Computed values

At the optB88-vdW//rev-vdW-DF2 level, the reaction Ir(MeCp)(chd)* → Ir(cyclo[CH2CHCHCHCHCH])(MeCp)* + H* on Ir(111) (chd: 1,3-cyclohexadiene) (remark: this method puts whole depositions too far uphill) shows a ΔE<sub>rxn</sub> (species adsorbed separately) of -2.60 eV.

According to optB88-vdW//rev-vdW-DF2, the reaction Ru(C6H6)(chd)* → Ru(cyclo[CCHCHCHCHCH])(chd)* + H* on Ru(10-15) (chd: 1,3-cyclohexadiene) (remark: this method puts whole depositions too far uphill) has a ΔE<sub>rxn</sub> (species adsorbed separately) of -1.95 eV.

According to r²SCAN+rVV10, the reaction Mo(C6H6)2 → Mo(C6H6)* + C6H6* on bare (110) face of tungsten (1.13 nm² cell) (remark: not checked against measurements; a structure isn't fully relaxed) has an E(adsorbed products) − E(separated reactants) of -5.50 eV.

At the r²SCAN+rVV10//rev-vdW-DF2 level, the reaction Sc(N(CH3)2)2* + H* → Sc(N(CH3)2)* + HN(CH3)2* on Al/Sc-terminated Al3Sc(111) (remark: this method puts whole depositions too far uphill) shows a ΔE<sub>rxn</sub> (species adsorbed separately) of 0.72 eV.

According to optB88-vdW//rev-vdW-DF2, CH<sub>2</sub>C(O)CHC(CH<sub>2</sub>)O* → CH<sub>2</sub>C(O)CHC(CH)O* + H* on Rh(111) already carrying 6.0 × 10¹⁴ CO/cm² (1.01 nm² cell) (remark: not checked against measurements) has a ΔE<sub>rxn</sub> (species adsorbed separately) of 0.64 eV.

At the r²SCAN+rVV10 level, the reaction Br* + H* → HBr(g) (recombinative desorption) at two neighbouring rebonded atoms at a step's foot (Si-Br and Ge-H) on otherwise Cl-covered Si(001)-2×1 with rebonded SB steps (4.73 nm² cell) (remark: not checked against measurements) shows a net reaction energy to the desorbed, separated products of 2.89 eV, a reaction energy, final state = products on the surface before desorption of 2.31 eV and an energy cost of desorbing the gaseous product from the surface of 0.58 eV.

At the RPBE//rev-vdW-DF2 level, the elementary step *SiCH3 + *H → *CH4 + *Si on the Ni-terminated (100) surface of δ-phase Ni2Si (b < a < c setting) (remark: not checked against measurements; the surface itself rearranges) shows a ΔE<sub>rxn</sub> (species adsorbed separately) of 0.03 eV.

According to rev-vdW-DF2 on r²SCAN+rVV10 geometries, the reaction Si-O + H2O → Si-OH + H-O of one molecule with one Si-O bond in BPSG with an atomic ratio B:P:Si = 3:2:14 (modeled as Si<sub>28</sub>B<sub>6</sub>P<sub>4</sub>O<sub>75</sub>) (at one 1.62 Å bond picked as typical, with the attacked Si bonded to 4 O, and the leaving O to 2 Si at an angle of 143° to the bond) (remark: the same calculation in r2SCAN+rVV10 missed its lab check on reaction energies; the glass is a bond-switching model) has an energy change on reaction, starting from the free gas and the gas-free glass (negative when favoured) of 0.23 eV.

According to optB88-vdW//rev-vdW-DF2, the reaction CH3NH* → CH3* + NH* on Ru/Si-terminated CsCl-type RuSi(110) (remark: not checked against measurements) has a ΔE<sub>rxn</sub> (species adsorbed separately) of 0.01 eV.

According to ωB97M-V//r²SCAN+rVV10, the reaction [C4H9O3P]H* + MoO2Cl2 → [C4H9O3P]MoO2Cl* + HCl at a full inhibitor layer of butylphosphonic acid (bound by BuPO3H2 + OH* → PC4H10O3* + H2O; 3.4 per nm²) on amorphous SiO<sub>2</sub> with 4.1 OH/nm² (1.45 nm² cell) (remark: not checked against measurements; a chelated product may be lower; one patch of a glass that a learned potential made; the slab has a lower form) has an E(adsorbed products) − E(separated reactants) of -0.69 eV and an overall reaction energy, separated reactants to separated products of -0.53 eV.

According to r²SCAN+rVV10, the etch step HF(g) → F (on 3 Y) + H (on 1 O) (HF splitting its H-F bond, starting over Y and O) on fluorinated cubic bixbyite Y<sub>2</sub>O<sub>3</sub>(111) (bridging F: 3.1 nm⁻²) (1.94 nm² cell) (remark: not checked against measurements) has a reaction energy ΔE<sub>r</sub> (product relative to isolated reactants) of -2.39 eV.

At the optB88-vdW//r²SCAN+rVV10 level, the reaction [C4H12NSi]* + Mo(MeCp)(CO)2(NO) → [C4H12NSi]Mo(MeCp)(CO)(NO)* + CO (Mo(MeCp)(CO)2(NO) = dicarbonyl(methylcyclopentadienyl)(nitrosyl)molybdenum) at a full inhibitor layer of bis(dimethylamino)dimethylsilane (bound by SiMe2(NMe2)2 + H* → SiC4H12N* + C2H7N; 1.8 per nm²), less one molecule per cell, on amorphous Al<sub>2</sub>O<sub>3</sub> with 7.2 OH/nm² (1.11 nm² cell) (remark: not checked against measurements; one patch of a glass that a learned potential made; the slab has a lower form) shows an E(adsorbed products) − E(separated reactants) of 0.35 eV and an overall reaction energy, separated reactants to separated products of 0.62 eV.

According to rev-vdW-DF2, the reaction Ir(cod)* → Ir(cyclo[CH2CH2CHCHCH2CHCHCH])* + H* on Al/Ir-terminated IrAl(110) (cod: 1,5-cyclooctadiene) (remark: this method puts whole depositions too far uphill) has a ΔE<sub>rxn</sub> (species adsorbed separately) of 0.12 eV.

At the RPBE//rev-vdW-DF2 level, the reaction C6H6* → cyclo[CCHCHCHCHCH]* + H* on Si-terminated C54-TiSi2(111) (remark: not checked against measurements) shows a ΔE<sub>rxn</sub> (species adsorbed separately) of 0.34 eV.

According to optB88-vdW//rev-vdW-DF2, the reaction CH2CH* → C2H2* + H* on Si-terminated tetragonal WSi2(112) (remark: not checked against measurements) has a ΔE<sub>rxn</sub> (species adsorbed separately) of 0.04 eV.

At the optB88-vdW//rev-vdW-DF2 level, Pt(111): cyclo[C(CH<sub>3</sub>)CH<sub>2</sub>CH<sub>2</sub>CH<sub>2</sub>CH<sub>2</sub>]* → cyclo[C(CH<sub>3</sub>)CH<sub>2</sub>CH<sub>2</sub>CH<sub>2</sub>CH]* + H* (remark: not checked against measurements) shows a ΔE<sub>rxn</sub> (species adsorbed separately) of -0.33 eV.